Calculated properties

transition-state theory on HSE06-D3(BJ)//r2SCAN+rVV10 with a ωB97M-V cluster correction run on H-terminated Si(111) (one H per surface Si atom), reaction Si-H* + Si2Cl6 → Si-Si(SiCl3)Cl2* + HCl (ligand exchange on a hydrogen-ended surface; SiCl3 = trichlorosilyl), in-plane supercell area of 1.15 nm² (remark: not checked against measurements) finished: log10(r/s⁻¹) per free site from the gas at 1 Torr and 100 °C = -29.4, log10(r/s⁻¹) per free site from the gas at 1 Torr and 200 °C = -23.1, log10(r/s⁻¹) per free site from the gas at 1 Torr and 300 °C = -18.9, log10(r/s⁻¹) per free site from the gas at 1 Torr and 400 °C = -15.9, base-10 log of the elementary-step rate constant, in s⁻¹, from the adsorbed initial state at 100 °C = -22.8, base-10 log of the elementary-step rate constant, in s⁻¹, from the adsorbed initial state at 200 °C = -15.3
transition-state theory on HSE06-D3(BJ)//r2SCAN+rVV10 run on hydroxylated (0001) surface of α-Al2O3 with a bridging OH density of 15.3 nm⁻², reaction O-HfCl3* + H2O → O-HfCl2(OH)* + HCl (co-reactant's ligand exchange; following O-H* + HfCl4 → O-HfCl3* + HCl; the grafted Hf is bonded to one O and two OH of the surface), A = 1.37 nm² per surface cell (remark: r2SCAN+rVV10 missed its lab check on barriers; the products lie above the transition state) finished: log10(rate/s⁻¹) per free site from the gas at 1 Torr, 100 °C = 3.0, log10(rate/s⁻¹) per free site from the gas at 1 Torr, 200 °C = 3.1, log10(rate/s⁻¹) per free site from the gas at 1 Torr, 300 °C = 3.1, log10(rate/s⁻¹) per free site from the gas at 1 Torr, 400 °C = 3.2, log10[k(100 °C)/s⁻¹], starting from the adsorbed state = 4.3, log10[k(200 °C)/s⁻¹], starting from the adsorbed state = 6.2
transition-state theory on HSE06-D3(BJ)//r2SCAN+rVV10 run on H-covered Ge(111), reaction Si2H6(g) + H* → SiH3* + SiH4(g) (exchange with a surface group; the molecule's Si atom gives one of its own H atoms to the leaving group, and takes the surface's) at a surface Ge atom, 1.25 nm² cell (remark: not checked against measurements; a higher saddle may lie on the way) finished: log10(rate/s⁻¹) per free site from the gas at 1 Torr, 300 °C = -9.6, log10(rate/s⁻¹) per free site from the gas at 1 Torr, 400 °C = -7.7, log10(rate/s⁻¹) per free site from the gas at 1 Torr, 500 °C = -6.4, log10[k(300 °C)/s⁻¹], starting from the adsorbed state = -2.5, log10[k(400 °C)/s⁻¹], starting from the adsorbed state = -0.4, log10[k(500 °C)/s⁻¹], starting from the adsorbed state = 1.2
transition-state theory on HSE06-D3(BJ)//r2SCAN+rVV10 with a ωB97M-V cluster correction run on α-cristobalite SiO2(101) with 4.9 single silanols per nm², etch step (*O)2SiF2 + SF4(g) → (*O)SiF3 + *OSF3 (SF4 breaking the Si-O back bond; once the site has reacted with 1 HF), 1.63 nm² cell (remark: r2SCAN+rVV10 missed its lab check on barriers) finished: log10(r/s⁻¹) for barrier crossing per vacant site from the gas at 1 Torr and 25 °C = -13.3, log10(r/s⁻¹) for barrier crossing per vacant site from the gas at 1 Torr and 250 °C = -7.7, log10(r/s⁻¹) for barrier crossing per vacant site from the gas at 1 Torr and 600 °C = -4.6, log base 10 of the per-second reaction rate constant of the adsorbed species at 25 °C = -8.8, log base 10 of the per-second reaction rate constant of the adsorbed species at 250 °C = -0.4, log base 10 of the per-second reaction rate constant of the adsorbed species at 600 °C = 4.1
transition-state theory on r2SCAN+rVV10 run on otherwise H-terminated Si(110), reaction GeH4(g) → GeH3* + H* (dissociative adsorption; GeH3 goes to the Si atom and H to the Ge atom) at two bonded surface atoms (bare Si and bare Ge), A = 1.25 nm² per surface cell (remark: this method missed its lab check on barriers; a lower path may exist; one fragment hasn't reached its own site) finished: log10(rate/s⁻¹) per free site from the gas at 1 Torr, 400 °C = 1.4, log10(rate/s⁻¹) per free site from the gas at 1 Torr, 600 °C = 1.9, log10(rate/s⁻¹) per free site from the gas at 1 Torr, 800 °C = 2.2, log10(rate/s⁻¹) per free site from the gas at 1 Torr, 1000 °C = 2.5, log10[k(400 °C)/s⁻¹], starting from the adsorbed state = 8.3, log10[k(600 °C)/s⁻¹], starting from the adsorbed state = 9.3
transition-state theory on rev-vdW-DF2//r2SCAN+rVV10 run on surface-fluorinated bixbyite In2O3(111) (F coverage: 3.4 atoms/nm²), ligand transfer F* + BCl3 → Cl* + BFCl2, which hands Cl to a top In atom (originally bonded to 3 O and 3 F), surface area of 1.78 nm² per cell (remark: r2SCAN+rVV10 missed its lab check on barriers; a higher saddle may lie on the way; a lower path may exist; the barrier may be largely the molecule's release from another site) finished: log10(rate/s⁻¹) per free site, from the gas at 1 Torr and 350 °C = 1.1, log10 of the kinetic constant in s⁻¹ for the adsorbed molecule passing over the barrier at 150 °C = -2.9, log10 of the kinetic constant in s⁻¹ for the adsorbed molecule passing over the barrier at 250 °C = 0.2, log10 of the kinetic constant in s⁻¹ for the adsorbed molecule passing over the barrier at 350 °C = 2.3
transition-state theory on ωB97M-V//r2SCAN+rVV10 run on amorphous Si3N4 with 4.3 NH2 and 4.3 NH per nm², etch step (*N)3SiF + H2O(g) → (*N)2SiF(OH) + *NH (H2O breaking the Si-N back bond), initial bond lengths at one Si site: Si–F 1.59 Å, Si–N 1.73, 1.76, 1.78 Å, cell area 1.16 nm² (remark: r2SCAN+rVV10 missed its lab check on barriers; its edge-sharing tetrahedra may be unusually reactive; one patch of a glass that a learned potential made; one site of one small amorphous model; the surface is metastable, as it has a lower form) finished: log10(rate/s⁻¹) per free site, from the gas at 1 Torr and 25 °C = -7.3, log10(rate/s⁻¹) per free site, from the gas at 1 Torr and 250 °C = -3.6, log10(rate/s⁻¹) per free site, from the gas at 1 Torr and 600 °C = -1.5, log10 of the kinetic constant in s⁻¹ for the adsorbed molecule passing over the barrier at 25 °C = -6.2, log10 of the kinetic constant in s⁻¹ for the adsorbed molecule passing over the barrier at 250 °C = 1.4, log10 of the kinetic constant in s⁻¹ for the adsorbed molecule passing over the barrier at 600 °C = 5.3
transition-state theory on r2SCAN+rVV10 run on GaN(0001), with OH on three in four of the top Ga atoms and H2O on the rest, reaction O-H* + MoO2Cl2 → O-MoO2Cl* + HCl (first ligand exchange), A = 1.05 nm² per surface cell (remark: this method missed its lab check on barriers; a higher saddle may lie on the way; a lower path may exist; other bonds change too; the polar slab has an unscreened field) finished: log10(rate/s⁻¹) per free site from the gas at 1 Torr, 300 °C = -3.4, log10(rate/s⁻¹) per free site from the gas at 1 Torr, 400 °C = -2.9, log10[k(100 °C)/s⁻¹], starting from the adsorbed state = -9.1, log10[k(200 °C)/s⁻¹], starting from the adsorbed state = -4.4, log10[k(300 °C)/s⁻¹], starting from the adsorbed state = -1.3, log10[k(400 °C)/s⁻¹], starting from the adsorbed state = 0.9
transition-state theory on r2SCAN+rVV10 run on adsorbate-free Rh(111), etch step SF6(g) → 3 F (each on 1 Rh) + SF3 (near the surface, with no covalent bond to it), where the SF3 is held as a cation (SF6 breaking its S-F bond), surface area of 0.99 nm² per cell (remark: not checked against measurements; r2SCAN+rVV10's magnetism here may be an artefact) finished: log10(rate/s⁻¹) per free site, from the gas at 1 Torr and 25 °C = 1.6, log10(rate/s⁻¹) per free site, from the gas at 1 Torr and 250 °C = 2.8, log10(rate/s⁻¹) per free site, from the gas at 1 Torr and 600 °C = 3.7, log10 of the kinetic constant in s⁻¹ for the adsorbed molecule passing over the barrier at 25 °C = 6.9, log10 of the kinetic constant in s⁻¹ for the adsorbed molecule passing over the barrier at 250 °C = 10.0, log10 of the kinetic constant in s⁻¹ for the adsorbed molecule passing over the barrier at 600 °C = 11.7
transition-state theory on HSE06-D3(BJ)//r2SCAN+rVV10 run on α-AlF3(01-12) at its sixfold-coordinated site, ligand transfer F* + SiCl4 → Cl* + SiFCl3, which hands Cl to a top Al atom (originally bonded to 6 F; already with 1 Cl in place of as many F), surface area of 1.92 nm² per cell (remark: r2SCAN+rVV10 missed its lab check on barriers; the products lie above the transition state) finished: log10(rate/s⁻¹) per free site, from the gas at 1 Torr and 150 °C = -15.0, log10(rate/s⁻¹) per free site, from the gas at 1 Torr and 250 °C = -12.0, log10(rate/s⁻¹) per free site, from the gas at 1 Torr and 350 °C = -9.9, log10 of the kinetic constant in s⁻¹ for the adsorbed molecule passing over the barrier at 150 °C = -10.1, log10 of the kinetic constant in s⁻¹ for the adsorbed molecule passing over the barrier at 250 °C = -5.9, log10 of the kinetic constant in s⁻¹ for the adsorbed molecule passing over the barrier at 350 °C = -3.0
transition-state theory on r2SCAN+rVV10 run on amorphous HfO2 (6.7 F nm⁻²), ligand transfer F* + SiBr4 → Br* + SiFBr3, which hands Br to a top Hf atom (originally bonded to 5 F and 1 O), surface area of 1.19 nm² per cell (remark: this method missed its lab check on barriers; a higher saddle may lie on the way; one patch of a glass that a learned potential made; the barrier may be largely the molecule's release from another site; the surface is metastable, as it has a lower form) finished: log10(rate/s⁻¹) per free site, from the gas at 1 Torr and 150 °C = -1.7, log10(rate/s⁻¹) per free site, from the gas at 1 Torr and 250 °C = -1.4, log10(rate/s⁻¹) per free site, from the gas at 1 Torr and 350 °C = -1.2, log10 of the kinetic constant in s⁻¹ for the adsorbed molecule passing over the barrier at 150 °C = 1.6, log10 of the kinetic constant in s⁻¹ for the adsorbed molecule passing over the barrier at 250 °C = 3.5, log10 of the kinetic constant in s⁻¹ for the adsorbed molecule passing over the barrier at 350 °C = 4.8
transition-state theory on RPBE//r2SCAN+rVV10 run on clean β2(2×4) reconstruction of GaAs(001), reaction HCl(g) → Cl* + H* (dissociative adsorption) at the two atoms of one dimer (bare As and bare As), topmost dimer, cell area 2.55 nm² (remark: r2SCAN+rVV10 missed its lab check on barriers; the saddle may be that of another motion) finished: log10(rate/s⁻¹) per free site from the gas at 1 Torr, 400 °C = -4.7, log10(rate/s⁻¹) per free site from the gas at 1 Torr, 550 °C = -3.3, log10(rate/s⁻¹) per free site from the gas at 1 Torr, 700 °C = -2.3, log10 k_int (k_int in s⁻¹, from an intermediate) at 400 °C = -0.4, log10 k_int (k_int in s⁻¹, from an intermediate) at 550 °C = 2.0, log10 k_int (k_int in s⁻¹, from an intermediate) at 700 °C = 3.7
transition-state theory on ωB97M-V//r2SCAN+rVV10 run on otherwise H-covered diamond(111), reaction C2H2(g) → C2H2* (addition to dangling bonds; one C atom bonds to each site) at two neighbouring top atoms (bare C and bare C), 0.88 nm² cell (remark: r2SCAN+rVV10 missed its lab check on barriers; a spin crossing wasn't calculated; a structure isn't fully relaxed; its electronic state is in doubt) finished: log10(rate/s⁻¹) per free site from the gas at 1 Torr, 700 °C = 3.8, log10(rate/s⁻¹) per free site from the gas at 1 Torr, 900 °C = 3.8, log10(rate/s⁻¹) per free site from the gas at 1 Torr, 1100 °C = 3.9
transition-state theory on rev-vdW-DF2//r2SCAN+rVV10 run on YF3 (010), ligand transfer F* + SiHCl(CH3)2 → Cl* + SiHF(CH3)2, which hands Cl to a top Y atom (originally bonded to 8 F), surface area of 1.66 nm² per cell (remark: r2SCAN+rVV10 missed its lab check on barriers) finished: log10(rate/s⁻¹) per free site, from the gas at 1 Torr and 150 °C = -4.0, log10(rate/s⁻¹) per free site, from the gas at 1 Torr and 250 °C = -3.2, log10(rate/s⁻¹) per free site, from the gas at 1 Torr and 350 °C = -2.6, log10 of the kinetic constant in s⁻¹ for the adsorbed molecule passing over the barrier at 150 °C = 3.0, log10 of the kinetic constant in s⁻¹ for the adsorbed molecule passing over the barrier at 250 °C = 4.7, log10 of the kinetic constant in s⁻¹ for the adsorbed molecule passing over the barrier at 350 °C = 5.9